Formula; Space group; Functional; Remark; Result; expt.
Ba₂Cu₃O₅; Cmmm; r2SCAN+U; -; "maximum local magnetic moment 0.57 μB; net magnetization 0.00 T; energy by which FM order is favored over the best competing order -162 meV per magnetic atom"; -
GeVO₄; Cmcm; HSE06 hybrid DFT; the magnetic order is undecided; "maximum local magnetic moment 0.77 μB; net magnetization 0.00 T; energy by which FM order is favored over the best competing order -1 meV per magnetic atom"; -
La₃NTe; Pnma; GGA-PBEsol; the magnetic order is undecided; "maximum local magnetic moment 0.05 μB; net magnetization 0.04 T; absolute DOS spin polarization at EF 19 %"; -
Mg₁₂Zn₃NbTe₁₆; I4̄2m; r2SCAN+rVV10; the magnetic order is undecided; "maximum local magnetic moment 1.91 μB; net magnetization 0.03 T; energy by which FM order is favored over the best competing order 0.0 meV per magnetic atom"; -
Ba₂NiPt₂; P3̄m1; r2SCAN meta-GGA; -; "maximum local magnetic moment 0.71 μB; net magnetization 0.00 T; absolute DOS spin polarization at EF 0.00 %; energy by which FM order is favored over the best competing order -18 meV per magnetic atom"; -
Nb₄W₂NiTl₂; I4/mmm; r2SCAN meta-GGA; -; "maximum local magnetic moment 0.50 μB; net magnetization 0.00 T; absolute DOS spin polarization at EF 0.00 %; energy by which FM order is favored over the best competing order -25 meV per magnetic atom"; -
La₄Gd₁₂Al₁₆O₄₇; Pm; r2SCAN meta-GGA; -; "maximum local magnetic moment 6.88 μB; net magnetization 0.00 T; energy by which FM order is favored over the best competing order -2 meV per magnetic atom"; -
Ag₁₅Cd₈MoSi₈Te₈Se₂₄; P1; r2SCAN+rVV10; -; "maximum local magnetic moment 2.72 μB; net magnetization 0.00 T; energy by which FM order is favored over the best competing order -2 meV per magnetic atom"; -
Ca₂NiV₂O₉; P1̄; r2SCAN+U; the magnetic order is undecided; "maximum local magnetic moment 1.09 μB; net magnetization 0.07 T; energy by which FM order is favored over the best competing order 0.0 meV per magnetic atom"; -
CsNb₄O₁₀; Cm; r2SCAN meta-GGA; the magnetic order is undecided; "maximum local magnetic moment 0.13 μB; net magnetization 0.02 T; absolute DOS spin polarization at EF 62 %"; -
CaYFe2O6; P21/m; r2SCAN+U; -; "maximum local magnetic moment 3.73 μB; net magnetization 0.00 T; absolute DOS spin polarization at EF 0.00 %; energy by which FM order is favored over the best competing order -14 meV per magnetic atom"; -
Be₂₆PdS₂₇; F4̄3m; r2SCAN meta-GGA; the magnetic order is undecided; "maximum local magnetic moment 0.76 μB; net magnetization 0.03 T"; -
Heusler Rh₂MnGe; -; r2SCAN meta-GGA; -; "maximum local magnetic moment 3.87 μB; net magnetization 1.06 T; absolute DOS spin polarization at EF 83 %; energy by which FM order is favored over the best competing order 150 meV per magnetic atom"; saturation moment per atom = 1.16 μB (L2_1 Heusler)
Ba2MgGe2; P4/mbm; r2SCANh; the magnetic order is undecided; "maximum local magnetic moment 0.06 μB; net magnetization 0.03 T"; -
MnGa₃Nb₁₁WO₃₆; P1; r2SCAN meta-GGA; the magnetic order is undecided; "maximum local magnetic moment 3.98 μB; net magnetization 0.09 T; energy by which FM order is favored over the best competing order 0.0 meV per magnetic atom"; -
CoRuGa₂; Fm3̄m; r2SCAN meta-GGA; -; "maximum local magnetic moment 0.88 μB; net magnetization 0.00 T; absolute DOS spin polarization at EF 0.00 %; energy by which FM order is favored over the best competing order -27 meV per magnetic atom"; -